First-principles data

adsorption of SiHCl3 on bare hexagonal La2O3(0001), coverage 0.83 per nm², reacted: split into SiHCl2 (on La and O) and Cl (on La), 1 Si-Cl bond opened by ωB97M-V//r²SCAN+rVV10 (remark: not checked against measurements; other products may be lower) => energy of reactive adsorption from the gas phase, negative for exothermic adsorption -2.66 eV